Calculated properties

Compound  System  Functional  Remark  EB(F 1s) (adsorbate-free surface E_vac = 0, calibrated to one experimental line) [eV]
α-cristobalite SiO2(101) surface with 4.9 single silanol groups per nm²  F atom (bonded to Sn; accepting an H bond from O; one of 2 alike) of intact adsorbed SnF4, adsorbed at an areal density of 0.61/nm²  HSE06 ΔSCF on r²SCAN+rVV10 geometries  its lab check passed, but had no case like this  690.93